DFT results

* rutile titanium(IV) oxide, Ag_Ti, charge -2, spin 1/2, about C2h symmetry, nucleus: O with 2 Ti at 1.81 to 1.85 Å and 1 Ag at 2.30 Å, 2.3 Å from the atom with the most spin, mean of 2 alike: hybrid DFT (HSE06) (remark: the sign means little, as η is near 1) ¹⁷O quadrupole coupling constant 1.13 MHz, quadrupole asymmetry parameter 0.93
* one Rh atom replacing one Si atom 3.1 Å under the Si-terminated (011) face of PtSi, axis convention b < a < c: r2SCAN+rVV10 on rescaled rev-vdW-DF2 geometries (remark: the same calculation in rev-vdW-DF2 missed its lab check on pure metals) Rh_Si defect formation energy with chemical potentials from solid Rh and solid Si 1.47 eV, segregation energy relative to the equivalent site 5.1 Å below the surface (negative if this site is favored) -0.20 eV
* amorphous In-Ga oxide (In:Ga = 1:2), In atom (bonded to 6 O; 3.37 Å from the defect) at interstitial H (charge -1; as H on metal; nearest metals Ga at 1.8 Å, In at 2.0 Å, In at 2.7 Å, Ga at 3.2 Å and In at 3.4 Å): DFT (r2SCAN) (remark: not checked against measurements; a learned potential made the glass; usually not the lowest form at this charge; without the cell's charged background, about 0.2 eV higher per unit of positive charge; with the core hole its sign may differ) In 1s BE shift (initial state only) vs. mean In BE of the defect-free film -0.34 eV, initial-state In 1s core-level shift (CLS) from the same atom's binding energy in the pristine structure -0.07 eV
* 2H-WSe2 (P63/mmc) substitutionally doped with phosphorus to 3.2×10²⁰ cm⁻³ (1% of the selenium sites), layered crystal in bulk form, neutral dopant superlattice, r2SCAN+rVV10 cell parameters of the undoped host, SOC excluded: r2SCAN on r2SCAN+rVV10 geometries (remark: not checked against measurements; the sampled k-points may miss some valleys) EV − EF 0.158 eV, energy difference between the conduction band edge and the Fermi level (Ec − EF) 1.247 eV
* protonolysis reaction Sn(CH3)(NH2)3(g) + NH3(g) → Sn(NH2)4(g) + CH4(g): ωB97M-V//ωB97X-D3(BJ) (remark: this method missed its lab check on activation energies) enthalpy of the singlet transition state relative to the separated reactants at 298 K 150.3 kJ mol⁻¹
* NbSi2 (P6222), K migration by the vacancy mechanism, on Si's site, paired with a vacancy of Si: DFT (r2SCAN) net atomic charge of K from Bader analysis, lowest-energy state 0.51 e, magnetic moment of K in the lowest-energy state 0 μ_B, ground-state relaxation volume 9.5 Å³, minimum K-Nb distance in the ground state 2.55 Å, minimum K-Si distance in the ground state 2.82 Å
* gaseous NbF5(thf), name: pentafluoro(tetrahydrofuran)niobium: ωB97M-V//ωB97X-D3(BJ) Nb(4d) character of the attached electron's orbital at the anion's equilibrium geometry 71 %, F(2p) character of the attached electron's orbital at the anion's equilibrium geometry 20 %, proportion of the added electron's orbital lying outside the occupied shells of the free atoms at the optimized anion geometry 9 %, RMS radius of the excess-electron orbital in the relaxed anion 1.3 Å
* low-cristobalite SiO2(101) carrying 4.9 single (Q³) SiOH groups per 100 Å², reaction O-GeF3* + H2O → O-GeF2(OH)* + HF (co-reactant's ligand exchange; following O-H* + GeF4 → O-GeF3* + HF; the grafted Ge is bonded to one O of the surface), periodic cell with a 1.63 nm² cross section: HSE06-D3(BJ)//r2SCAN+rVV10 (remark: not checked against measurements) ΔE_ads of the pre-reaction complex (negative when bound) -0.68 eV, E(separated products) − E(separated reactants) -0.07 eV, ΔE (separated reactants → adsorbed products, before desorption) -0.72 eV, E_des of the gas-phase product 0.65 eV
* amorphous In-Ga oxide (In:Ga = 1:5), 13 non-hydroxyl O atoms (those within 4 Å of the defect) at interstitial H (charge +1; as a hydroxyl; nearest metals Ga at 2.3 Å, Ga at 2.5 Å, Ga at 2.6 Å, Ga at 2.7 Å and Ga at 2.9 Å): DFT (r2SCAN) (remark: not checked against measurements; a learned potential made the glass; without the cell's charged background, about 0.2 eV higher per unit of positive charge) mean initial-state chemical shift in O 1s binding energy with respect to the same sites in the defect-free host 0.21 eV
* In-Ga-Zn oxide (amorphous, 2:1:3 metal atomic ratio), In atom (bonded to 5 O at 2.08 to 2.42 Å), undefected host, quenched structure no. 4: LAK on r2SCAN geometries (remark: such values missed their lab check, which had only other elements; a learned potential made the glass) ¹¹⁵In NQCC (C_Q) 262 MHz
* Ta(110) whose terrace holds 0.8 Br atoms per nm², etch step *TaBr + *Br → TaBr2(g) (the Ta is an adatom, and takes Br from the terrace), lateral cell area of 1.23 nm²: transition-state theory on rev-vdW-DF2//r2SCAN+rVV10 (remark: not checked against measurements; its electronic state is in doubt; the products lie above the transition state) base-10 logarithm of the rate constant over the barrier, in s⁻¹, at 25 °C 3.2, base-10 logarithm of the rate constant over the barrier, in s⁻¹, at 250 °C 7.2, base-10 logarithm of the rate constant over the barrier, in s⁻¹, at 600 °C 9.3
* protonolysis reaction Ta(CH3)3Cl2(g) + CH3SH(g) → Ta(CH3S)(CH3)3Cl(g) + HCl(g): ωB97M-V//ωB97X-D3(BJ) Eckart tunneling coefficient of the highest-lying transition state at 100 °C 1, Eckart tunneling coefficient of the highest-lying transition state at 200 °C 1, Eckart tunneling coefficient of the highest-lying transition state at 300 °C 1, Eckart tunneling coefficient of the highest-lying transition state at 400 °C 1
* ZrSi2 (Cmcm), dissolved In, rich limits set by the pure elements or spontaneous vacancies, ignoring other compounds: PBEsol on r2SCAN geometries (remark: the same calculation in r2SCAN missed its lab check) activation energy for Si-vacancy-mediated diffusion at equilibrium under Zr-rich conditions, referenced to the most stable site 1.12 eV, activation energy for Si-vacancy-mediated diffusion at equilibrium under Si-rich conditions, referenced to the most stable site 2.26 eV
* 2H-molybdenum(IV) telluride (P63/mmc), H_i: hybrid DFT (HSE06) charge-state transition level (+/0) referenced to the VBM 0.75 eV, donor ionization energy (+/0) 0.46 eV
* clean β-Si3N4(0001) slab, O atom (bonded to H and C; donating an H bond to N) of intact adsorbed HCOOH, areal coverage of 0.67 per square nanometer: PBEsol ΔSCF on r2SCAN+rVV10 geometries (remark: not checked against measurements; the surface is metastable, as it has a lower form; at best metastable, as a reacted form is lower) O 1s core-electron binding energy shift (ΔCEBE) relative to the O with bonded neighbours H and C in HCOOH vapour -2.79 eV
* scandium trialuminide (Pm-3m), L1_2 structure, at 2 GPa hydrostatic tension, uniaxial tension along [100], other stresses relaxed, stress and strain measured from the hydrostatically stretched state: DFT (r2SCAN) volume change at 1% tensile strain 0.7 %, volume change at 2.5% tensile strain 1.8 %, volume change at 5% tensile strain 3.7 %, volume change at 7.5% tensile strain 5.6 %, volume change at 10% tensile strain 7.3 %
* In-Ga-Zn oxide (amorphous, 1:4:1 metal atomic ratio), O atom (bonded to 1 In, 2 Ga and 1 Zn; 2.99 Å from the defect) at an O vacancy holding two H (charge +2; as one H on metal and a hydroxyl; the missing O was bonded to 1 In, 1 Ga and 1 Zn; nearest metals Ga at 2.0 Å, In at 2.2 Å, Zn at 2.2 Å, Ga at 3.2 Å and Ga at 3.8 Å): DFT (r2SCAN) (remark: such values missed their lab check; a learned potential made the glass) ¹⁷O NMR quadrupolar coupling parameter C_Q 3.02 MHz, η (EFG) 0.47
* GaAl7N8 (Cm), Ir_Ga, atomically ordered alloy: DFT (r2SCAN) shortest Ir–N bond length, q = -1 2.09 Å, displacement of Ir from the lattice site in charge state -1 0.16 Å, shortest Ir–N bond length, q = -2 2.04 Å, displacement of Ir from the lattice site in charge state -2 0.48 Å, shortest Ir–N bond length, q = -3 2.04 Å, displacement of Ir from the lattice site in charge state -3 0.54 Å
* (Dy, H) co-doped anatase TiO2 (1 Dy_Ti + 1 H_i in 16 f.u.), most stable of the configurations tested, unstressed, P1 space group, axes in the ideal anatase setting with a ≤ b: DFT (LDA) (remark: not checked against measurements) lattice parameter a 3.759 Å, lattice parameter b 3.759 Å, lattice parameter c 9.658 Å, Vf.u. 34.12 Å³, maximum deviation of the cell angles from 90° 0.4 deg
* amorphous WO3, one H2 molecule, at one cell's lowest site, centred 2.74 Å from the nearest atom of the undisturbed glass, closest contact H to O 2.68 Å, at rest: r2SCAN+rVV10 (remark: a learned potential made the glass; its cells are open ones, with large voids) highest harmonic frequency from the guest-only partial Hessian 4310 cm^-1, 2nd highest harmonic frequency from the guest-only partial Hessian 490 cm^-1, 3rd highest harmonic normal-mode frequency of the gas species with the glass network fixed 240 cm^-1, 4th highest harmonic vibrational wavenumber of the guest in the rigid glass 200 cm^-1, 5th highest harmonic vibrational wavenumber of the guest in the rigid glass 130 cm^-1
* polar orthorhombic (Pca21) ZrO2 with Ga on 6.25% of the cation sites and compensating vacancies on 1.56% of the O sites, (001) film at -2% biaxial strain, one quasi-random Zr30Ga2O63 cell, uniform polarization reversal through the tetragonal structure: r2SCAN+rVV10 volume per cation site (TS) 32.88 Å³, computed band-gap energy (at the transition state) 4.0 eV
* bond-breaking step CH3CH(CH3)NC(CH3)NC(CH3)CH3* → CH3CH(CH3)NC(CH3)N* + CH3CCH3* on the Al/Cu-terminated (101) slab of θ-CuAl2: RPBE//rev-vdW-DF2 (remark: not checked against measurements) reaction energy with each species adsorbed separately -0.34 eV
* wurtzite ZnO (P63mc), Ru on Zn's site, in the growth that favours it most, with chemical potentials relative to the elements of 0 eV for Ru and -1.49 eV for Zn: r2SCAN with HSE06 band edges (remark: not checked against measurements) formation energy E_f of the defect with charge +2 for a Fermi level at the top of the valence band -1.10 eV, formation energy E_f of the defect with charge +1 for a Fermi level at the top of the valence band 0.74 eV, midgap formation energy 1.45 eV
* Zn at the Σ13 (510)[001] symmetric tilt grain boundary in fcc Cu, Cu substitutional site, 2.8 Å off the boundary plane, 1 solute/0.98 nm²: DFT (r2SCAN) (remark: this method missed its lab check) ΔE_seg (bulk Cu substitutional reference, negative = exothermic segregation) -0.02 eV